{"formula": "Ag4S5O", "sg": "C2, monoclinic", "xc": "GGA-PBEsol", "heat of formation [eV/atom]": 0.17}